Calculated properties

[r2SCAN] InP (F-43m), perfect screw dislocation, Burgers vector 1/2⟨110⟩, line along ⟨110⟩, lowest core structure found, dipole array with cores 20 Å apart (remark: not checked against measurements): shortest In-P bond length at the dislocation core = 2.51 Å, maximum In–P bond length at the dislocation core = 2.68 Å, P-P bond length at the dislocation core = 2.24 Å, In-In bond length at the dislocation core = 2.81 Å